Computed values

Q: What does r2SCAN give for Pd2Mg5 in Ibam, #72?
A: The real part of the dielectric constant at a wavelength of 633 nm is -17 and the ε_2 at 633 nm is 7.0.

Task: estimate the r2SCAN result for AlY6Se3S2 in C2/m, #12.
Answer: real part of the dielectric constant at a wavelength of 633 nm -2.1 and ε_2 at 633 nm 7.1

Task: estimate the r2SCAN result for Zn5AuNi6 in P2/m, #10.
Answer: real part of the dielectric constant at a wavelength of 633 nm -7.4 and ε_2 at 633 nm 15

Q: What does r2SCAN give for SnPd4Mg in C2/m, #12?
A: The real part of the dielectric constant at a wavelength of 633 nm is -7.3 and the ε_2 at 633 nm is 11.

Q: What does r2SCAN+rVV10 give for Bi2AuY in I4/mmm, #139?
A: The real part of the dielectric constant at a wavelength of 633 nm is -5.1 and the ε_2 at 633 nm is 32.

Q: What does r2SCAN give for PtRhY in Imma, #74?
A: The real part of the dielectric constant at a wavelength of 633 nm is -2.1 and the ε_2 at 633 nm is 28.

Q: What does r2SCAN give for Sr3In8Ge3 in Immm?
A: The real part of the dielectric constant at a wavelength of 633 nm is -9.6 and the ε_2 at 633 nm is 27.

Task: estimate the r2SCAN result for Eu2Os3B5 in C2.
Answer: real part of the dielectric constant at a wavelength of 633 nm 9.6 and ε_2 at 633 nm 14

Task: estimate the r2SCAN result for AuPd3La2P4 in P-4m2, #115.
Answer: real part of the dielectric constant at a wavelength of 633 nm 5.4 and ε_2 at 633 nm 13

Q: What does r2SCAN give for Cr2MoGe in P4_2/mmc, #131?
A: The real part of the dielectric constant at a wavelength of 633 nm is 4.1 and the ε_2 at 633 nm is 25.

Task: estimate the r2SCAN result for Ti4CBi2N in P-3m1, #164.
Answer: real part of the dielectric constant at a wavelength of 633 nm -2.8 and ε_2 at 633 nm 17

Q: What does r2SCAN give for GaRh2 in P6_3/mmc, #194?
A: The real part of the dielectric constant at a wavelength of 633 nm is -1.5 and the ε_2 at 633 nm is 30.

Q: What does r2SCAN give for Zn3Ga3Al in P63/m?
A: The real part of the dielectric constant at a wavelength of 633 nm is -58 and the ε_2 at 633 nm is 12.

Q: What does r2SCAN give for Pd12ZrLa3 in P4/mmm, #123?
A: The real part of the dielectric constant at a wavelength of 633 nm is 26 and the ε_2 at 633 nm is 22.

Q: What does r2SCAN+rVV10 give for ZnLa3N in R-3c, #167?
A: The real part of the dielectric constant at a wavelength of 633 nm is -2.1 and the ε_2 at 633 nm is 18.

Task: estimate the r2SCAN result for In6CuCa in P4/mmm, #123.
Answer: real part of the dielectric constant at a wavelength of 633 nm -14 and ε_2 at 633 nm 30